Zn₈NiTa₁₅N₃₂(100) surface (space group C2), nonmagnetic calculation
functional: r2SCAN
surface energy: 1.3 J/m²

Ra₂Ta₂O₇ (space group Cmcm)
functional: HSE06
volume per atom: 15 Å3/atom

LiZn2AlSe4 (space group I-42m)
functional: the study of doping limits (r2SCAN, against HSE06's band edges)
CBM energy minus n-type Fermi-level pinning energy: 0.53 eV
E_pin(p-type) − E_VBM: 0.73 eV

LaCo₂Ga₅(110) surface (space group Immm)
functional: r2SCAN
surface energy: 1.4 J/m²

Gd₂₄YGa₇O₄₈ (space group Cm)
functional: HSE06
calculated energy band gap: 5.2 eV

orthorhombic perovskite PbRuO₃ (space group Pnma)
functional: r2SCAN
site magnetic moment (max.): 1.11 μ_B
saturation magnetic polarisation J_s: 0.38 T
magnitude of the spin polarisation of the Fermi-level density of states: 96 %
energy of the lowest non-ferromagnetic order relative to the ferromagnetic state: 30 meV per magnetic atom

Ni6AlGe (space group P4/mmm)
functional: r2SCAN
shear modulus G: 104 GPa
E-modulus: 268 GPa

Ca5Ni2Sb (space group I4/mcm), (112) surface, no spin
functional: PBEsol
vacuum work function: 2.6 eV

NaLaTe₂ (space group R-3m)
functional: r2SCAN
volume per atom: 35 Å3/atom

Ti₂SnO₆ (space group P-31m), bismuth dopant on a titanium site (BiTi)
functional: the study of a defect (r2SCAN, against HSE06's band edges)
defect formation energy at mid-gap under the most favorable growth conditions: 1.86 eV

CrCoPt₂ (space group P4/mmm)
functional: r2SCAN
magnetic moment: 0.3 Bohr magnetons per atom

Cd4Te3Se (space group P-43m), start: r²SCAN
functional: GW (G0W0@r2SCAN)
calculated energy band gap: 1.6 eV